First-principles data

a-SiO2 with a surface OH coverage of 4.1 per nm², reaction C6H4N3* + H2 → benzotriazole + H* at a full inhibitor layer of benzotriazole (bound by benzotriazole + OH* → C6H4N3* + H2O; 2.1 per nm²), 1.45 nm² supercell / rev-vdW-DF2//r²SCAN+rVV10 (remark: r2SCAN+rVV10 missed its lab check on layers' densities and losses; one patch of a glass that a learned potential made; the slab has a lower form) / transition-state energy relative to the adsorbed state: 1.57 eV / energy of the transition state with respect to the separated reactants: 1.49 eV / final-state energy with products adsorbed, relative to reactants at infinite separation: 0.15 eV / reaction energy to the fully separated products, referenced to the separated reactants: 0.92 eV / gaseous product desorption energy: 0.77 eV